Calculated properties

clean Mo(110) surface, surface Mo atom (bonded to 10 Mo, and to Cl of the adsorbate; level with the adsorbate-free surface's top heavy atom; one of 3 alike) beside adsorbed atomic Cl, θ = 0.89 nm⁻² by RPBE ΔSCF on r2SCAN+rVV10 geometries → BE(Mo 3d5/2) relative to the Fermi edge with single-line experimental calibration 227.72 eV, Mo 3d5/2 binding energy shift relative to the substrate peak -0.17 eV